According to MGGAC, Cd3SnTe4 [I-42m] has a hole effective mass mh* harmonically averaged over directions of 0.663 mₑ.
At the HLE16 level, Hg1 Pb1 S2 [C2/m] (remark: doubtful) shows a hole effective mass mh* harmonically averaged over directions of 0.541 mₑ.
At the r²SCAN level, Al1 Au2 Ga1 O4 [P-6m2] shows a hole effective mass mh* harmonically averaged over directions of 0.582 mₑ.
At the BLYP level, Au1 K5 O2 Se1 [P4/mmm] (remark: doubtful) shows a hole effective mass mh* harmonically averaged over directions of 2.246 mₑ.
According to HLE17, Al3 As3 Ga2 P2 [R3m] has a hole effective mass mh* harmonically averaged over directions of 0.266 mₑ.
At the r²SCAN level, Ag1 S4 Sc1 Zr1 [Imma] shows a hole effective mass mh* harmonically averaged over directions of 0.416 mₑ.
According to r²SCAN, vacancy-ordered double perovskite cesium zirconium bromide (remark: doubtful) has a hole effective mass mh* harmonically averaged over directions of 1.399 mₑ.
According to HLE17, Cs1 P1 Sn1 [R3m] has a hole effective mass mh* harmonically averaged over directions of 0.606 mₑ.